Compound, Space group, Theory, Remark, Result
gadolinium yttrium vanadium oxide (GdY₃V₄O₁₆), "C222, #21", r²SCAN, -, "rms displacement of Gd along the a axis at 298 K 0.063 Å; Gd rms displacement from equilibrium along b, ⟨u_b²⟩^(1/2), at 298 K 0.070 Å; u_rms,∥c(Gd, 298 K) 0.070 Å; rms displacement of Y along the a axis at 298 K 0.066 Å; Y rms displacement from equilibrium along b, ⟨u_b²⟩^(1/2), at 298 K 0.071 Å; u_rms,∥c(Y, 298 K) 0.071 Å"
strontium aluminum vanadium oxide (Sr₂AlVO₅), "Ima2, #46", r²SCAN+U, -, "rms displacement of V along the a axis at 298 K 0.072 Å; V rms displacement from equilibrium along b, ⟨u_b²⟩^(1/2), at 298 K 0.057 Å; u_rms,∥c(V, 298 K) 0.057 Å; rms displacement of O along the a axis at 298 K 0.082 Å; O rms displacement from equilibrium along b, ⟨u_b²⟩^(1/2), at 298 K 0.082 Å; u_rms,∥c(O, 298 K) 0.086 Å"
aluminum monoselenide (AlSe), "P6₃/mmc, #194", r²SCAN+rVV10, -, "u_rms,∥c(Al, 298 K) 0.119 Å; Al RMS displacement ⊥ c at 298 K 0.115 Å; u_rms,∥c(Se, 298 K) 0.135 Å; Se RMS displacement ⊥ c at 298 K 0.103 Å"
NiGe(BO3)2, R-3, r²SCAN+U, -, "u_rms,∥c(O, 298 K) 0.074 Å; O RMS displacement ⊥ c at 298 K 0.060 Å"
barium magnesium antimonide (BaMg₂Sb₂), "I4/mmm, #139", r²SCAN+rVV10, -, "u_rms,∥c(Ba, 298 K) 0.150 Å; Ba RMS displacement ⊥ c at 298 K 0.135 Å; u_rms,∥c(Mg, 298 K) 0.129 Å; Mg RMS displacement ⊥ c at 298 K 0.109 Å; u_rms,∥c(Sb, 298 K) 0.105 Å; Sb RMS displacement ⊥ c at 298 K 0.112 Å"
B₆Na₂O₁₁Zn, "C2/c, #15", r²SCAN, -, "rms displacement of Na along the a axis at 298 K 0.123 Å; Na rms displacement from equilibrium along b, ⟨u_b²⟩^(1/2), at 298 K 0.135 Å; u_rms,∥c(Na, 298 K) 0.126 Å; rms displacement of Zn along the a axis at 298 K 0.199 Å; Zn rms displacement from equilibrium along b, ⟨u_b²⟩^(1/2), at 298 K 0.093 Å; u_rms,∥c(Zn, 298 K) 0.094 Å"
As₂Ca₄S, "I4̄2d, #122", r²SCAN, -, "u_rms,∥c(Ca, 298 K) 0.107 Å; Ca RMS displacement ⊥ c at 298 K 0.104 Å; u_rms,∥c(As, 298 K) 0.092 Å; As RMS displacement ⊥ c at 298 K 0.094 Å; u_rms,∥c(S, 298 K) 0.148 Å; S RMS displacement ⊥ c at 298 K 0.098 Å"
BaO₆TeTi, "P3̄1c, #163", r²SCAN, -, "u_rms,∥c(O, 298 K) 0.100 Å; O RMS displacement ⊥ c at 298 K 0.097 Å"
Ag5MgSbO6, P-31c, r²SCAN, -, "u_rms,∥c(Ag, 298 K) 0.124 Å; Ag RMS displacement ⊥ c at 298 K 0.104 Å; u_rms,∥c(Mg, 298 K) 0.087 Å; Mg RMS displacement ⊥ c at 298 K 0.084 Å; u_rms,∥c(Sb, 298 K) 0.064 Å; Sb RMS displacement ⊥ c at 298 K 0.071 Å"
magnesium gallium antimonide (MgGaSb), "Pnma, #62", r²SCAN, -, "rms displacement of Mg along the a axis at 298 K 0.140 Å; Mg rms displacement from equilibrium along b, ⟨u_b²⟩^(1/2), at 298 K 0.138 Å; u_rms,∥c(Mg, 298 K) 0.170 Å; rms displacement of Ga along the a axis at 298 K 0.160 Å; Ga rms displacement from equilibrium along b, ⟨u_b²⟩^(1/2), at 298 K 0.165 Å; u_rms,∥c(Ga, 298 K) 0.148 Å"
copper chromium selenophosphate (CuCrP₂Se₆), "C2, #5", r²SCAN+rVV10, At 298 K the displacement of Cu is too large for harmonic theory to hold, "rms displacement of P along the a axis at 298 K 0.089 Å; P rms displacement from equilibrium along b, ⟨u_b²⟩^(1/2), at 298 K 0.093 Å; u_rms,∥c(P, 298 K) 0.120 Å; rms displacement of Se along the a axis at 298 K 0.107 Å; Se rms displacement from equilibrium along b, ⟨u_b²⟩^(1/2), at 298 K 0.107 Å; u_rms,∥c(Se, 298 K) 0.133 Å"
B₂HO₉P₂Rb, "P2₁/c, #14", r²SCAN, -, "rms displacement of Rb along the a axis at 298 K 0.160 Å; Rb rms displacement from equilibrium along b, ⟨u_b²⟩^(1/2), at 298 K 0.152 Å; u_rms,∥c(Rb, 298 K) 0.168 Å; rms displacement of H along the a axis at 298 K 0.164 Å; H rms displacement from equilibrium along b, ⟨u_b²⟩^(1/2), at 298 K 0.165 Å; u_rms,∥c(H, 298 K) 0.134 Å"
La3Cu4P4O2, I4/mmm, r²SCAN, -, "u_rms,∥c(La, 298 K) 0.081 Å; La RMS displacement ⊥ c at 298 K 0.070 Å; u_rms,∥c(Cu, 298 K) 0.104 Å; Cu RMS displacement ⊥ c at 298 K 0.120 Å; u_rms,∥c(P, 298 K) 0.085 Å; P RMS displacement ⊥ c at 298 K 0.085 Å"
bismuth indium sulfide (Bi₃InS₆), "R3m, #160", r²SCAN+rVV10, -, "u_rms,∥c(Bi, 298 K) 0.123 Å; Bi RMS displacement ⊥ c at 298 K 0.098 Å; u_rms,∥c(In, 298 K) 0.138 Å; In RMS displacement ⊥ c at 298 K 0.115 Å; u_rms,∥c(S, 298 K) 0.115 Å; S RMS displacement ⊥ c at 298 K 0.110 Å"
SrAgF4, C2/m, r²SCAN, -, "rms displacement of F along the a axis at 298 K 0.126 Å; F rms displacement from equilibrium along b, ⟨u_b²⟩^(1/2), at 298 K 0.126 Å; u_rms,∥c(F, 298 K) 0.124 Å"
zinc iridium fluoride (ZnIrF₆), "R3̄, #148", r²SCAN, -, "u_rms,∥c(Zn, 298 K) 0.101 Å; Zn RMS displacement ⊥ c at 298 K 0.114 Å; u_rms,∥c(Ir, 298 K) 0.086 Å; Ir RMS displacement ⊥ c at 298 K 0.098 Å; u_rms,∥c(F, 298 K) 0.127 Å; F RMS displacement ⊥ c at 298 K 0.128 Å"